Calculated properties

Task: estimate the ωB97M(2) with measured sublimation enthalpies result for the overall reaction MoCl5(g) + (5/3) Al(CH3)3(g) → Mo(s) + (5/3) AlCl3(g) + (5/2) C2H6(g) (remark: the same calculation in ωB97M-V missed its lab check).
Answer: change in enthalpy on reaction, ΔH, at 298 K -7.01 eV

Q: What does ωB97M(2) with measured sublimation enthalpies and rev-vdW-DF2's formation energy of the solid give for the reaction Ti(N(CH3)2)3Cp(g) + 2 SiH3N(CH3)2(g) → TiSi2(s) + CpH(g) + 5 CH3NCH2(g) + 5 H2(g) (remark: the same calculation in ωB97M-V missed its lab check)?
A: The change in enthalpy on reaction, ΔH, at 298 K is 6.19 eV.

Task: estimate the ωB97M-V with measured sublimation enthalpies and rev-vdW-DF2's formation energy of the solid result for the reaction MoF5(g) + 17/4 SiH4(g) → MoSi2(s) + 1/4 SiF4(g) + 2 SiF2(g) + 17/2 H2(g) (remark: this method missed its lab check).
Answer: change in enthalpy on reaction, ΔH, at 298 K -6.08 eV

Task: estimate the ωB97M(2) with measured sublimation enthalpies and rev-vdW-DF2's formation energy of the solid result for the reaction 4 Al(CH3CH(CH2)CH3)3(g) + 9/2 [Cu(Me-amd)]2(g) → Cu9Al4(s) + 9 HMe-amd(g) + 12 CH3C(CH2)CH3(g) + 3/2 H2(g) (HMe-amd: N,N'-dimethylacetamidine, Me-amd: N,N'-dimethylacetamidinate) (remark: the same calculation in ωB97M-V missed its lab check).
Answer: change in enthalpy on reaction, ΔH, at 298 K 2.97 eV